| Formula | Space group | System | Method | Remark | Result |
|---|---|---|---|---|---|
| decomposition of adsorbed CCCCC to adsorbed CCC and adsorbed C2 on Co/Si-terminated CoSi(100) | - | - | RPBE//rev-vdW-DF2 | not checked against measurements | ΔE of reaction with adsorbates at infinite separation 0.01 eV |
| self-trapped holes (a peroxide at charge +2) in amorphous Ga-Zn oxide (Ga:Zn = 5:1) | - | on atoms within a few Å of an O site at the top of the valence band, originally bonded to Ga at 1.90 Å, Ga at 1.90 Å, Zn at 2.07 Å, Ga at 2.29 Å | HSE06 (relaxed in HSE06) | a learned potential made the glass; not checked against measurements, and a related check on crystals missed; one site in one model | effective correlation energy U -0.73 eV |
| amorphous SiO2 with 4.1 OH per nm² | - | reaction [C2H3O2]* + Mo(NtBu)2(NMe2)2 → NMe2* + [C2H3O2]Mo(NtBu)2(NMe2) (Mo(NtBu)2(NMe2)2 = bis(tert-butylimido)bis(dimethylamido)molybdenum) at a full inhibitor layer of acetic acid (bound by AcOH + OH* → C2H3O2* + H2O; 3.4 per nm²), less one molecule per cell,, 1.45 nm² cell | r2SCAN+rVV10 | not checked against measurements; one patch of a glass that a learned potential made; the slab has a lower form | reaction energy from the separated reactants to the adsorbed products -1.07 eV |
| interstitial O at the asymmetric 48.9° grain boundary (1 -4 0)/(-10 -2 7) (Σ51) in bcc Mo | - | site ranked 102 of 121 from the most stable by a learned potential, 0.81 solute atoms per nm² | PBEsol + Landauer transport | the same calculation in r2SCAN missed its lab check on pure metals' clean boundaries | RA_doped − RA_clean 0.048 fΩ m²; specific resistance (resistance × area) 1.03 fΩ m²; mean electron reflectivity seen from the (1 -4 0) grain 57.4 %; mean electron reflectivity seen from the (-10 -2 7) grain 55.2 %; Landauer conductance per unit cross-sectional area 0.5472 ×10¹⁵ S/m² |
| β-Si3N4 | - | antimony incorporated on the nitrogen sublattice (SbN), N site in a shell of 3 Si, mean radius 1.74 Å, charge states 0 and -1 with net moments of 0 μB and 1 μB respectively | HSE06 | it has rearranged away from the named sites; one charge is never the lowest (negative U); such energies were too low in their lab check | vertical photoionization energy for electron emission from charge state -1 2.53 eV; vertical emission energy for radiative capture of a hole by the defect in charge state -1 3.23 eV |
| amorphous indium gallium zinc oxide with an atomic ratio of In:Ga:Zn = 5:1:3 | - | O atom (bonded to 2 In and 2 Zn; 3.08 Å from the defect) at an O vacancy holding one H (charge +1; as H on metal; the missing O was bonded to 2 In, 1 Ga and 1 Zn; nearest metals In at 2.0 Å, In at 2.2 Å, Zn at 2.5 Å, Ga at 2.8 Å and Zn at 3.6 Å) | LAK on r2SCAN geometries | such values missed their lab check; a learned potential made the glass; the structure isn't a minimum in HSE06 | ¹⁷O quadrupole coupling C_Q (eQV_zz/h) -1.83 MHz |
| polar orthorhombic ZrO2 (space group Pca2_1) with 12.5% of the cations replaced by Lu and 12.5% by Nb | - | all stresses relaxed to zero, one SQS model Zr24Lu4Nb4O64, homogeneous (not domain-wall) switching with polar and spacer layers swapped | r2SCAN+rVV10 | not checked against measurements | end-point energy difference of the switching path (final minus initial) at fixed dopant arrangement -3.5 meV per formula unit; half of the polarisation reversal 2P_s along the c-axis 53.3 μC/cm2 |
| Os | P63/mmc | unsupported nanowire of diameter 0.87 nm with its axis along [10-10], made, periodic cell of 20 atoms, current parallel to the wire, at 300 K | PBEsol on rescaled r2SCAN geometries | not checked against measurements; functionals differ widely on its moments | ballistic conductance at -0.2 eV relative to the Fermi level 6.74 G₀; ballistic conductance at -0.1 eV relative to the Fermi level 6.28 G₀; ballistic conductance at +0.1 eV relative to the Fermi level 5.70 G₀; ballistic conductance at +0.2 eV relative to the Fermi level 7.45 G₀ |
| amorphous indium gallium zinc oxide with an atomic ratio of In:Ga:Zn = 1:2:1 | - | O atom (neighbours Ga at 1.85 Å (which has 4 O), Ga at 1.88 Å (4 O), Zn at 2.05 Å (5 O); 2.89 Å from the defect) at an O vacancy holding one H (charge 0; as H on metal; the missing O was bonded to 1 In and 2 Ga; nearest metals In at 1.7 Å, Ga at 1.8 Å, In at 2.7 Å, Ga at 2.8 Å and Ga at 3.3 Å) | HSE06 on r2SCAN geometries | not checked against measurements; a learned potential made the glass; it may ionize in a larger cell; this form is never the stable one in HSE06 | oxygen-17 isotropic hyperfine coupling (HFC) -101 MHz; smallest-magnitude principal value of the ¹⁷O hyperfine tensor -90.0 MHz; principal value of A(¹⁷O) with the second-largest magnitude -90.0 MHz; principal value of A(¹⁷O) with the largest magnitude -124 MHz |
| a-Al2O3 with an OH site density of 7.2 sites/nm² | - | reaction Mo(CO)6 → Mo(CO)5* + CO at a full inhibitor layer of hexanethiol (bound by HexSH + OH* → C6H13S* + H2O; 4.5 per nm²), less one molecule per cell,, 1.11 nm² supercell | optB88-vdW//r2SCAN+rVV10 | not checked against measurements; from a constrained structure, not a true saddle; one patch of a glass that a learned potential made; the slab has a lower form | transition-state energy relative to the separated reactants 1.98 eV; reaction barrier from the adsorbed state 2.71 eV |
| the gas-phase dissociation RuI2(CO)4 → RuI(CO)4 + I | - | - | ωB97M-V//ωB97X-D3(BJ) | not checked against measurements | dissociation energy at 0 K 2.16 eV |
| bare Co(0001) | - | ordered monolayer of the alkyne C14H26 (R-C≡CH → RCC* + ½ H2, R = dodecyl), 5.44 molecules per nm², 2 per cell | rev-vdW-DF2 | this kind of calculation missed its lab check; such tilts were far too large | mean chain tilt from the substrate normal 23 deg |
| TaBr5* + SiCl3* → TaBr4* + SiBrCl3* step on the (10-12) surface of TaSi2 with Si termination | - | - | optB88-vdW//rev-vdW-DF2 | this method puts whole depositions too far uphill | ΔE of reaction with adsorbates at infinite separation 0.33 eV |
| NH3* on the Si-terminated RhSi(011) surface (MnP structure type, axes b < a < c) | - | - | optB88-vdW//rev-vdW-DF2 | the same calculation in rev-vdW-DF2 missed its lab check on binding energies | adsorption free energy in the harmonic approximation at 200 °C and 10 Pa 0.01 eV; adsorption free energy in the harmonic approximation at 300 °C and 10 Pa 0.23 eV; adsorption free energy in the harmonic approximation at 400 °C and 10 Pa 0.45 eV |
| bare Ir(111) | - | ordered monolayer of the phosphonic acid C8H19O3P (R-PO(OH)2 → RPO3H* + ½ H2, R = octyl), 3.93 molecules per nm², 1 per cell | rev-vdW-DF2 | not checked against measurements; a thicker slab probably binds a little more strongly | ΔE_rxn per molecule (vs uncoated surface + gas, negative if favourable) -1.91 eV; monolayer formation energy per unit area from the uncoated surface and the gas (negative if favourable) -7.5 eV/nm² |
| gaseous CH2FCH2F | - | name: 1,2-difluoroethane | B2GP-PLYP-D3(BJ)//ωB97X-D3(BJ) | not checked against measurements; the ion is at best metastable; a dipole-bound anion wouldn't show in this basis | adiabatic electron affinity for forming the anion as weakly bound fragments -0.64 eV |
| a-In-Zn-O (cation ratio In:Zn = 2:1) | - | O atom (bonded to 3 In and 1 Zn; 3.03 Å from the defect) (the higher in coupling of 2 such) at interstitial H (charge -1; as H on metal; nearest metals Zn at 1.7 Å, In at 1.8 Å, Zn at 3.0 Å, In at 3.2 Å and In at 3.3 Å) | LAK on r2SCAN geometries | such values missed their lab check; a learned potential made the glass; usually not the lowest form at this charge | ¹⁷O quadrupole coupling C_Q (eQV_zz/h) 4.58 MHz |
| wurtzite ZnO with 25% Cd on the cation sublattice | - | (0001) film, equibiaxial strain +2%, one SQS realization, cell contents Zn36Cd12O48 | r²SCAN | the same calculation in r2SCAN+rVV10 missed its lab check | ordinary component of the high-frequency dielectric tensor, E ⊥ c 4.97; ε_∞,∥ 4.89 |
| TaAs | I41md | unsupported nanowire of diameter 0.44 nm with its axis along [100], made, modeled as a periodic TaAs2 cell of 3 atoms | PBEsol on rescaled r2SCAN geometries | the relaxation wasn't fully converged | largest atomic moment, m_max 0.66 μB; minimum local magnetic moment (negative if antiparallel to the largest) -0.04 μB; summed site magnetic moments Σm_i per 3-atom cell 0.58 μB |
| Sc-doped rutile TiO2 with 2 Sc replacing Ti and 1 O vacancy per 8 formula units | - | lowest-energy configuration found, (101) film epitaxially strained to MoO2, space group P1, ideal rutile axes, single domain at 0 K and constant strain | r2SCAN+rVV10 with PBEsol's Born charges and ε∞ | this method missed its lab check; r2SCAN+rVV10 missed a lab check of how strain shifts anatase's soft mode; undoped rutile TiO2 comes out much too soft | out-of-plane ΔP at 1 MV/cm (softer polarity) 3.25 μC/cm2; stored energy density U (E = 1 MV/cm, out of plane, softer polarity) 1.63 J/cm³ |
| non-crystalline InGaZnO4 formed by cooling at 3 kelvin per picosecond | - | O atom (neighbours Ga at 1.94 Å (which has 5 O), In at 2.16 Å (5 O), In at 2.16 Å (6 O), Ga at 2.31 Å (5 O)), melt-quench model no. 1, without defects, 1 eV smearing, energy calibration from the experimental ZnO peak position | r2SCAN with half a core hole | such values missed their lab check; a learned potential made the glass | O K-edge onset energy (σ = 0.25 Mb) 531.76 eV; O K-edge absorption centroid position in the 528–548 eV window 538.99 eV; 1st peak energy in O K-XANES (of 3 peaks) 534.3 eV; absorption peak position E_peak at the O K edge (peak 2 of 3) 540.0 eV; O K-edge absorption peak energy (3rd of 3 peaks) 545.7 eV |
| gaseous methylaluminium (AlMe) | - | C atom (bonded to 3 H and Al), isolated gas-phase molecule | RPBE ΔSCF on r2SCAN+rVV10 geometries | its lab check passed, but lacked some of these elements | C 1s binding energy (referenced to the vacuum level, calibrated to one measured line) 289.37 eV; E_B(C 1s) − E_B(C 1s of C bonded to 4 H in gas-phase CH4) -1.47 eV |
| single gas-phase pair of neutral Ca and Ni atoms | - | lowest potential curve found, separated-atom asymptote set to zero | scalar-relativistic CCSD(T) | not checked against measurements | interatomic potential at 0.5 Å 1049.4 eV; interatomic potential at 0.6 Å 546.0 eV; interatomic potential at 0.7 Å 295.1 eV; interatomic potential at 0.8 Å 169.3 eV; interatomic potential at 0.9 Å 101.9 eV; interatomic potential at 1 Å 62.63 eV |
| R-stacked bilayer WSe2 sliding from the AbA BcB to the AbA CaC configuration | - | compressive normal stress of 8 GPa across the layers, letters run bottom to top, capital letters denote anions | LDA | not checked against measurements | monolayer 2D elastic constant C11 133.7 N/m; monolayer 2D elastic constant C12 23.4 N/m |